Computed values

## Ga6AsP2Sb3 in P31m, trigonal
r2SCAN meta-GGA results
remark: doubtful: it includes the strain energy of another functional's geometry
formation energy: -0.27 eV per atom

## intermetallic NbMo in Cmmm, orthorhombic, (010) surface, 13.6 Å film
PET-OMAD-S (machine-learned potential) results
surface energy: 2.56 J/m²

## Sn2CGe in Cm, Ga substituting for Sn (next to 1 C), 1 in 18
RPBE results
density of states within about 0.4 eV of the Fermi level: 0.117 states/eV per atom

## tantalum tungsten carbide (TaW2C3) in P-6m2, hexagonal, (11-20) surface, 4.4 Å film
r2SCAN meta-GGA results
remark: doubtful: it includes the strain energy of another functional's geometry
surface energy: 3.65 J/m²

## L10 MnGa
GGA-PBEsol results
volume: 12.9 Å³ per atom

## low quartz (silica), (10-10) surface, 11.4 Å film
GGA-PBEsol results
remark: doubtful: the cell's symmetry or starting geometry may have kept it from a lower structure
mean distance to the nearest neighbour: 1.587 Å
distance between the film's outermost nuclei: 10.34 Å
shortest distance between two atoms: 1.537 Å

## zinc-blende SiGe in F-43m, cubic, (110) surface, 7.9 Å film, hydrogen-capped
GGA-PBEsol results
calculated band gap: 1.15 eV
experiment: Si0.5Ge0.5 (alloy, amorphous): optical gap = 1.45 eV (film, hydrogenated a-Si,Ge:H, about 50 at.% Ge, glow discharge, Tauc plot)

## NbSSe in P-3m1
PBE+D3(BJ) results
lattice constant a: 3.365 Å
lattice constant c: 12.17 Å
density: 5.675 g/cm³
mean distance to the nearest neighbour: 2.503 Å
mean spacing of the layers: 6.087 Å

## tantalum niobium nitride (Ta5NbN6) in P-62m, hexagonal
PET-OMat-S (machine-learned potential) results
volume: 11.6 Å³ per atom

## zinc cadmium indium selenide (ZnCdIn4Se8) in C2, monoclinic
GGA-PBEsol results
density: 5.502 g/cm³
mean distance to the nearest neighbour: 2.546 Å
lattice constant a: 8.163 Å
lattice constant b: 11.52 Å
lattice constant c: 8.146 Å
β of the conventional cell: 90.28 °

## Hg2AsI in R3m
MACE-MPA-0 (machine-learned potential) results
volume: 35.2 Å³ per atom

## MgZnO2 in P4/mmm
rigid-ion Morse (force field) results
energy of mixing from MgO and ZnO in the Fm-3m structure: 3.407 meV/atom